Computed values

| formula | space group | method | result |
|---|---|---|---|
| Sc₆Ge₂AsS₃ | C2/m | r²SCAN | mean Bader effective charge QB of Sc 1.65 e; mean Bader effective charge QB of Ge -1.83 e; mean Bader effective charge QB of As -1.73 e; mean Bader effective charge QB of S -1.50 e |
| Sr2Pt3CuZn4 | P-4m2 | r²SCAN | mean Bader effective charge QB of Sr 1.43 e; mean Bader effective charge QB of Pt -1.26 e; mean Bader effective charge QB of Cu -0.14 e; mean Bader effective charge QB of Zn 0.27 e |
| VInNa₂Cl₆ | P1 | r2SCAN+U+rVV10 | mean Bader effective charge QB of Na 0.88 e; mean Bader effective charge QB of In 0.83 e; mean Bader effective charge QB of V 1.78 e; mean Bader effective charge QB of Cl -0.73 e |
| HfNiSi2 | Immm | r²SCAN | mean Bader effective charge QB of Hf 1.49 e; mean Bader effective charge QB of Ni -0.54 e; mean Bader effective charge QB of Si -0.47 e |
| BaMg11Ag | C2/m | r²SCAN | mean Bader effective charge QB of Ba 1.01 e; mean Bader effective charge QB of Ag -4.01 e |
| RuMgLa₂O₆ | R-3 | r²SCAN | mean Bader effective charge QB of La 2.14 e; mean Bader effective charge QB of Mg 1.76 e; mean Bader effective charge QB of Ru 1.82 e; mean Bader effective charge QB of O -1.31 e |
| V₄InSe₈ | F-43m | r²SCAN | mean Bader effective charge QB of In 1.13 e; mean Bader effective charge QB of V 1.40 e; mean Bader effective charge QB of Se -0.84 e |
| C₁₂H₁₇NO₃ | P-1 | r2SCAN+rVV10 | mean Bader effective charge QB of C 0.21 e; mean Bader effective charge QB of H 0.08 e; mean Bader effective charge QB of O -1.09 e; mean Bader effective charge QB of N -0.59 e |
| Sn₂InRu | Cmcm | r²SCAN | mean Bader effective charge QB of Ru -0.82 e; mean Bader effective charge QB of In 0.46 e; mean Bader effective charge QB of Sn 0.18 e |
| germanium dioxide | C2 | r²SCAN | mean Bader effective charge QB of Ge 2.53 e; mean Bader effective charge QB of O -1.26 e |
| manganese monoboride | I4₁/amd | r²SCAN | mean Bader effective charge QB of Mn 0.70 e; mean Bader effective charge QB of B -0.70 e |
| Zr₄HfMg | P2₁/m | r²SCAN | mean Bader effective charge QB of Mg 1.32 e; mean Bader effective charge QB of Hf -0.91 e; mean Bader effective charge QB of Zr -0.10 e |
| Tl2U3Te6 | C2/m | r2SCAN+rVV10 | mean Bader effective charge QB of Tl 0.50 e; mean Bader effective charge QB of U 1.70 e; mean Bader effective charge QB of Te -1.02 e |
| Fe₃CaGe₂ | P6₃/mmc | r²SCAN | mean Bader effective charge QB of Ca 1.38 e; mean Bader effective charge QB of Fe 0.07 e; mean Bader effective charge QB of Ge -0.80 e |
| Ba2PdZn5 | Cmcm | r²SCAN | mean Bader effective charge QB of Ba 1.19 e; mean Bader effective charge QB of Pd -1.02 e; mean Bader effective charge QB of Zn -0.27 e |
| Co₂EuAs₂ | I4/mmm | r²SCAN | mean Bader effective charge QB of Eu 1.38 e; mean Bader effective charge QB of Co 0.03 e; mean Bader effective charge QB of As -0.72 e |
| VLiK₂F₆ | Fm-3m | r2SCAN+U | mean Bader effective charge QB of K 0.89 e; mean Bader effective charge QB of Li 0.93 e; mean Bader effective charge QB of V 2.10 e; mean Bader effective charge QB of F -0.80 e |
| Mn₂SiS₄ olivine | - | r²SCAN | mean Bader effective charge QB of Mn 1.30 e; mean Bader effective charge QB of Si 2.69 e; mean Bader effective charge QB of S -1.32 e |
| Ba₃Ge₂ | P4/mbm | r²SCAN | mean Bader effective charge QB of Ba 0.96 e; mean Bader effective charge QB of Ge -1.43 e |
| Y₃Sr₂Te₆ | C2/m | r2SCAN+rVV10 | mean Bader effective charge QB of Sr 1.45 e; mean Bader effective charge QB of Y 1.81 e; mean Bader effective charge QB of Te -1.39 e |
| Sc₂Sm₂BaO₇ | P4₂/mnm | r²SCAN | mean Bader effective charge QB of Ba 1.54 e; mean Bader effective charge QB of Sm 2.16 e; mean Bader effective charge QB of Sc 2.06 e; mean Bader effective charge QB of O -1.42 e |
| YPdGe2 | R-3m | r²SCAN | mean Bader effective charge QB of Y 1.67 e; mean Bader effective charge QB of Pd -0.73 e; mean Bader effective charge QB of Ge -0.47 e |
| RhPtAl2 | P4/mmm | r²SCAN | mean Bader effective charge QB of Rh -1.99 e; mean Bader effective charge QB of Pt -2.23 e; mean Bader effective charge QB of Al 2.11 e |
| ZnCu₂Rh | I-4m2 | r²SCAN | mean Bader effective charge QB of Rh -0.52 e; mean Bader effective charge QB of Cu 0.08 e; mean Bader effective charge QB of Zn 0.37 e |